DFT results

| Compound | Symmetry | Case | Theory | Equilibrium volume V$_{0}$ (GGA-PBE) [Å3/atom] | GGA-PBE formation energy E$_{form}$ [eV atom⁻¹] |
|---|---|---|---|---|---|
| cubic Be$_{2}$CoNi | Fm$\bar{3}$m | compare: elements | PBE | 8.75 | -0.411 |